r2SCAN on r2SCAN+rVV10 geometries run on fluorinated wurtzite ZnO(10-10) (F coverage 11.9 nm⁻²), surface Zn atom (bonded to 3 F and O, and to O of the adsorbate; 1.3 Å below the adsorbate-free surface's top heavy atom) beside intact adsorbed acetic acid, surface coverage 0.75 nm⁻² (remark: the surface is metastable, as it has a lower form) finished: Zn Bader charge (ground state) = 1.47 e, final-state Bader charge of Zn, including the core-hole charge = 2.08 e
r2SCAN run on cubic ZnSe, Vac_{Zn}, charge -2, atom: Zn with 4 Se at 2.38 to 2.49 Å, 3.9 Å from the defect finished: net Bader charge on Zn in the ground state = 0.79 e, Bader charge difference Δq of Zn (defective minus pristine crystal) = -0.01 e
r2SCAN run on MoP [P-6m2], Zn_{P} finished: Bader charge on Zn = -0.16 e, Zn site moment, m(Zn) = 0 μB, trace of the relaxation volume tensor = 2.1 Å3, closest Zn-Mo contact = 2.53 angstrom, closest Zn-P contact = 3.13 angstrom